Computed values

hybrid DFT (HSE06) run on Cs2S3O10 in C2/c finished: computed band gap = 7.20 eV
DFT (r2SCAN) run on ScHf₁₁N₁₂S₆ in P31m, No. 157 finished: computed band gap = 0.00 eV
hybrid DFT (HSE06) run on PbCdTeO₆ in P321, No. 150 finished: computed band gap = 0.82 eV
hybrid DFT (HSE06) run on LiSc₁₂(NH)(NH₂)₅F₃₀ in P1, No. 1 finished: computed band gap = 5.12 eV